Simulation summary

DFT-r2SCAN gives LuHfN2 [Fd-3m, #227] a density of 12.90 g/cm³, an energy above competing phases of -8 meV/atom, a cohesive energy of 7.09 eV/atom and a states at Fermi level of 0.20 per eV per atom.
DFT-r2SCAN gives KNa11BiNb3O16 [Cm, #8] a density of 4.21 g/cm³, an energy above competing phases of 23 meV/atom and a cohesive energy of 4.67 eV/atom.
DFT-r2SCAN gives La3Cu3P4 [C2/m, #12] (spin-paired calculation) a density of 5.87 g/cm³, a cohesive energy of 4.82 eV/atom and a states at Fermi level of 0.075 per eV per atom.
DFT-r2SCAN predicts that YAlO3 [P63cm] has a density of 4.66 g/cm³ and an energy above competing phases of 95 meV/atom. In the lab, YAlO3 (perovskite, Pnma) shows a density of 5.37 g/cm³ (single crystal).
DFT-r2SCAN predicts that Na2ThIr4Si4 [I4/mmm, #139] has a density of 9.62 g/cm³, a cohesive energy of 5.78 eV/atom and a states at Fermi level of 0.52 per eV per atom.
DFT-r2SCAN predicts that RhIr8 [I4/mmm, #139] has a density of 21.40 g/cm³, an energy above competing phases of -3 meV/atom, a cohesive energy of 6.95 eV/atom and a states at Fermi level of 0.85 per eV per atom.
r2SCAN+rVV10 predicts that Li8PbHg4Sn3Te16 [P-4m2] has a density of 5.54 g/cm³, an energy above competing phases of 38 meV/atom and a cohesive energy of 2.70 eV/atom.
r2SCAN+rVV10 gives Er2RhAs2 [P63/mmc, #194] a density of 9.61 g/cm³, an energy above competing phases of 102 meV/atom and a states at Fermi level of 0.28 per eV per atom.
DFT-r2SCAN gives Rb2Mg7Mo12O32 [P-3m1, #164] a density of 5.19 g/cm³, an energy above competing phases of 45 meV/atom and a cohesive energy of 5.59 eV/atom.
DFT-r2SCAN gives Sr3Zr2O7 [I4/mmm, #139] a density of 5.16 g/cm³, an energy above competing phases of 37 meV/atom and a cohesive energy of 6.51 eV/atom.
DFT-r2SCAN gives Na5AuO3 [Ibam, #72] a density of 4.54 g/cm³, an energy above competing phases of 4 meV/atom and a cohesive energy of 3.17 eV/atom.
DFT-r2SCAN predicts that Ti7Si3N9 [P3m1, #156] has a density of 4.58 g/cm³, an energy above competing phases of 91 meV/atom, a cohesive energy of 6.31 eV/atom and a states at Fermi level of 0.33 per eV per atom.
r2SCAN+rVV10 predicts that GdZn2CoN16H32Cl8 [P2/m, #10] has a density of 2.55 g/cm³, an energy above competing phases of 171 meV/atom and a cohesive energy of 3.42 eV/atom.
DFT-r2SCAN gives Co4Al3Ge [Im-3m, #229] a density of 7.06 g/cm³, an energy above competing phases of 19 meV/atom, a cohesive energy of 4.60 eV/atom and a states at Fermi level of 0.24 per eV per atom.
r2SCAN+rVV10 gives AlNbMoO6 [Cmmm, #65] a density of 5.49 g/cm³, an energy above competing phases of 62 meV/atom and a cohesive energy of 6.48 eV/atom.
r2SCAN+rVV10 gives Na2Ba5Pt4Zn4C12 [P-3m1] (no spin) a density of 6.24 g/cm³, a cohesive energy of 5.43 eV/atom and a states at Fermi level of 0.267 per eV per atom.
r2SCAN+rVV10 predicts that TlGa3(BO3)4 [P2/c, #13] has a density of 5.85 g/cm³, an energy above competing phases of 39 meV/atom and a cohesive energy of 5.75 eV/atom.
DFT-r2SCAN predicts that Mo4AuGaN2 [P2/m, #10] has a density of 10.80 g/cm³, a cohesive energy of 5.05 eV/atom and a states at Fermi level of 0.393 per eV per atom.
DFT-r2SCAN gives BaAg7FeV7F48 [C2/m, #12] a density of 3.91 g/cm³, an energy above competing phases of 30 meV/atom and a cohesive energy of 4.18 eV/atom.
DFT-r2SCAN predicts that BaLaCuZnSi2 [P3m1, #156] has a density of 5.32 g/cm³, an energy above competing phases of 16 meV/atom, a cohesive energy of 4.00 eV/atom and a states at Fermi level of 0.31 per eV per atom.
DFT-r2SCAN gives Y7AlTcSi7O28 [P1, #1] a density of 4.18 g/cm³, an energy above competing phases of 59 meV/atom and a cohesive energy of 6.74 eV/atom.
r2SCAN+rVV10 predicts that K4(S4)(SH)2 [P1, #1] has a density of 1.84 g/cm³ and a cohesive energy of 3.07 eV/atom.
r2SCAN+rVV10 predicts that Rb2CuTaSe4 [Fddd, #70] has a density of 5.03 g/cm³, an energy above competing phases of 8 meV/atom and a cohesive energy of 4.22 eV/atom.
DFT-HSE06 predicts that CuMg15Ni16O32 [I4/mmm, #139] has a density of 5.33 g/cm³ and an energy above competing phases of 4 meV/atom.